## adsorbate-free amorphous HfO₂, MoO2Cl2 adsorbed on a full inhibitor layer of butanethiol (bound by BuSH → C4H9S* + H*; 0.8 per nm²), 1.19 nm² supercell
r²SCAN+rVV10 results
remark: not checked against measurements; one patch of a glass that a learned potential made
ΔE_ads for the molecularly adsorbed state (negative = stable): -2.51 eV

## beta-silicon nitride, Va_N-Hᵢ complex, charge +1, spin 1/2, on the N site with 3 Si at a mean 1.73 Å, about Cs symmetry, nucleus: Si with 3 N at 1.71 to 1.73 Å, with the most spin
hybrid DFT (HSE06) results
remark: this charge is never the stable one; the isotropic part lacks core polarization
smallest-magnitude principal value of the ²⁹Si hyperfine tensor: -302 MHz
middle principal silicon-29 HFC value by magnitude: -302 MHz
largest-magnitude principal value of the ²⁹Si hyperfine tensor: -380 MHz

## InGaZnO₄ (amorphous), Zn atom (bonded to 4 O; to 3 O without the defect; 2.62 Å from the defect) at interstitial H (charge +1; as a hydroxyl; nearest metals Zn at 2.3 Å, Zn at 2.6 Å, Zn at 2.6 Å, Zn at 2.7 Å and Ga at 2.8 Å)
LAK on r²SCAN geometries results
remark: such values missed their lab check; a learned potential made the glass
zinc-67 quadrupolar coupling C_Q: -29.2 MHz

## adsorbed H₂S on a bare monoclinic ZrO₂ (1̄11) surface, coverage 0.75 per nm², reacted: split into SH (on Zr) and H (on O), 1 S-H bond opened
r²SCAN+rVV10 results
remark: not checked against measurements; other products may be lower
reactive adsorption energy from the gas (negative if exothermic): -1.52 eV

## pristine Cu(111), reaction C2F3O2* → C2F3O* + O* at a full inhibitor layer of CF3COOH (bound by CF3COOH → C2O2F3* + ½ H2; 6.1 per nm²), 1.48 nm² supercell
transition-state theory on r²SCAN+rVV10 results
remark: this method missed its lab check on layers' densities and losses; faster ways of decomposing weren't searched; other bonds change too; the product can fall back, so it assumes a further step that takes 1 s; the products may lie far above their lowest places
log10 of the site-normalised net rate (s⁻¹) at 150 °C, parallel reactions not considered: -22.4
log10 of the site-normalised net rate (s⁻¹) at 250 °C, parallel reactions not considered: -18.2
log10 of the site-normalised net rate (s⁻¹) at 350 °C, parallel reactions not considered: -15.2
log10 of the site-normalised net rate (s⁻¹) at 450 °C, parallel reactions not considered: -13.1

## gas-phase dissociative electron attachment e⁻ + GeMe2Br2 → GeMeBr2⁻ + CH3
PBE0-D3(BJ)//ωB97X-D3(BJ) results
remark: not checked against measurements
minimum energy thermochemically required for the reaction at 0 K: 0.32 eV

## tantalum disilicide (P6₂22), Mn_Ta defect
optB86b-vdW on r²SCAN geometries results
remark: not checked against measurements
dissolution energy of Mn with elemental bulk Mn and Ta as reference states: 1.29 eV

## (Ca, Si)-codoped w-AlN with Ca on 25% and Si on 25% of cation sites, unstressed, one Al₂₄Ca₁₂Si₁₂N₄₈ SQS, +P to −P along the lowest unconstrained path located, 48 f.u. switched
r²SCAN+rVV10 results
volume per cation site (TS): 23.21 Å³
c/a ratio at the transition state: 1.556
theoretical energy gap (at the transition state): 2.7 eV

## MeNH2 adsorbed on α-cristobalite SiO2(101) with 2.4 OSiMe3 and 2.4 OH per nm², adsorbed without dissociation, 0.61/nm²
ωB97M-V//r²SCAN+rVV10 results
remark: not checked against measurements; distant slab atoms move, so it may depend on the cell's size; one of several forms of this termination
E_ads (negative for stable adsorption): -0.77 eV

## vacancy of Se beside a vacancy of Se in free-standing monolayer PdSe2 (pentagonal)
rev-vdW-DF2 results
remark: such values missed their lab check
donor level (+/0) above E_v: -0.02 eV
donor level (+/0) below E_c: 1.41 eV
(+1/0) transition level referenced to vacuum: -5.62 eV
acceptor level (0/−) above E_v: 1.19 eV
acceptor level (0/−) below E_c: 0.20 eV
(0/-1) transition level referenced to vacuum: -4.40 eV

## gas-phase DI channel e⁻ + BF(NH₂) → 2e⁻ + B(NH₂)⁺ + F
CCSD(T)//ωB97X-D3(BJ) results
remark: not checked against measurements
minimum energy thermochemically required for the reaction at 0 K: 14.54 eV

## a-Al₂O₃ slab with 7.2 surface OH per nm², reaction O-H* + Mo(NMe2)4 → O-Mo(NMe2)3* + HNMe2 (Mo(NMe2)4 = tetrakis(dimethylamido)molybdenum) at a full inhibitor layer of acetylacetone (enol) (bound by Hacac + OH* → C5H7O2* + H2O; 3.6 per nm²), 10 Pa gas pressure, 1.11 nm² cell
transition-state theory on rev-vdW-DF2//r²SCAN+rVV10 results
remark: not checked against measurements; a surface atom is drawn up, over an unknown barrier; an unconfirmed saddle; one patch of a glass that a learned potential made; the slab has a lower form; with estimated vibrations
log10 of the site-normalised net rate (s⁻¹) at 150 °C, parallel reactions not considered: -36.9
log10 of the site-normalised net rate (s⁻¹) at 250 °C, parallel reactions not considered: -30.9
log10 of the site-normalised net rate (s⁻¹) at 350 °C, parallel reactions not considered: -26.8

## C on As's site in free-standing monolayer arsenene (buckled honeycomb)
hybrid DFT (HSE06) results
remark: not checked against measurements
formation energy when neutral (from graphite and solid As): 3.13 eV
formation energy when neutral (with As from the monolayer itself and the rest from the elements): 3.10 eV

## substitutional N on the O site in amorphous In-Zn-O (In:Zn = 1:1), O site with d(O–Zn) = 1.96 Å and d(O–In) = 2.02, 2.14 Å in the defect-free cell
hybrid DFT (HSE06) results
remark: a learned potential made the glass; not checked against measurements, and a related check on crystals missed; the RPA puts such levels lower in energy; one site in one model
transition level (+/−) below E_c: 0.31 eV

## single Pd atom on freestanding 1T-TiS₂ monolayer with two S vacancies at nearest sites on opposite faces
rev-vdW-DF2 on r²SCAN+rVV10 geometries results
remark: the same calculation in r2SCAN+rVV10 missed its lab check; includes a lasting relaxation of the sheet; the empty opening is metastable
E_bind at the most favourable binding site, free-atom reference, positive when bound: 3.74 eV
relative energy of the permeation transition state (reference: isolated atom): -3.20 eV
energy relative to an adatom on the pristine sheet at its deepest site: -0.34 eV
relative energy of the pass-through transition state (zero: adatom on pristine sheet): 0.21 eV

## C on O's site near the interface of amorphous Al2O3 on amorphous InGaZnO4, 1.2 Å into the amorphous InGaZnO4 from interface 1
DFT (r2SCAN) results
remark: one site in one model; shallow levels aren't counted; includes a wider rearrangement of the stack
Fermi-level-independent charge state in the band gap of amorphous InGaZnO₄: 4 e

## B–W pair (neutral atoms, isolated), pair energy minus the sum of the isolated-atom energies, lowest state found
scalar-relativistic ωB97M-V results
remark: not checked against measurements
interaction energy ΔE_int at 0.45 Å: 791.6 eV
interaction energy ΔE_int at 0.5 Å: 576.5 eV
interaction energy ΔE_int at 0.6 Å: 323.2 eV

## pristine W(110), full inhibitor layer of pinacolborane (bound by HBpin → BC6H12O2* + ½ H2), lateral cell area 1.48 nm², 2.7 molecules per square nanometre
r²SCAN+rVV10 results
remark: this form may be reached only by further steps
widest opening diameter with the most weakly bound molecule removed: 4.8 angstrom
van der Waals surface coverage: 0.94
D_max of the openings in the layer: 1.1 angstrom
mean molecular height above the surface, measured to the topmost atom: 5.6 angstrom

## gaseous InC9H23N2O in the saturated vapor over solid In2(C7H17N2O)2(Me)4 (C7H17N2O has SMILES CN(C)CC([O-])CN(C)C), molecular crystal, space group P-1, 1 formula unit per primitive cell, an ordered model of a disordered crystal
r²SCAN+rVV10//rev-vdW-DF2 results
remark: the same calculation in rev-vdW-DF2 missed its lab check on differences between like compounds; melting and decomposition are ignored; a very soft mode may overstate the entropy and pressure
vapour-phase mole fraction at the temperature where the vapour pressure reaches 1 Torr: 0.022

## pristine Ru(0001), reaction Ru(tmm)(CO)3 → C7H5O3Ru* + H* (by C-H scission; Ru(tmm)(CO)3 = tricarbonyl(trimethylenemethane)ruthenium), 1.01 nm² supercell
optB88-vdW//r²SCAN+rVV10 results
remark: r2SCAN+rVV10 missed its lab check on barriers; the adsorbed molecule has a nearly broken bond
ΔE‡ (from the adsorbed state): 0.48 eV

## gaseous Zr(MeCp)⁻, triplet, anion of: (methylcyclopentadienyl)zirconium
B2GP-PLYP-D3(BJ)//ωB97X-D3(BJ) results
remark: the singlet is spin-contaminated, so the true gap is probably about twice this
singlet–triplet electronic energy gap (E_S − E_T): 0.34 eV

## gaseous Ta(O)Me2, name: dimethyloxotantalum
ωB97X-D3(BJ) results
Hirshfeld charge on Ta: 0.69 e
Hirshfeld charge on O: -0.40 e
Hirshfeld charge per methyl ligand: -0.15 e
Ta Hirshfeld spin population: 0.95
O Hirshfeld spin population: -0.01
Hirshfeld spin population on each methyl ligand: 0.03

## Cu_2/Si(100)-(2×1) with each dimer capped by one NH₂ and one H, all NH₂ groups lying along one side of the row, non-reacted adsorption configuration
DFT-PBEsol results
remark: the same calculation in r2SCAN+rVV10 missed its lab check; may include a change of the surface itself; an atom lies within the surface; a much lower form may have been missed; rests on an intact structure that is metastable against reacting with the surface; the heaped form may be barely stable, or a saddle
energy of the heaped or upright form less the flat-lying form: 1.38 eV

## gaseous SnCl2(NMe2)2, name: dichlorobis(dimethylamido)tin
ωB97M-V//ωB97X-D3(BJ) results
energy change of the cation on relaxation from the neutral geometry: -0.73 eV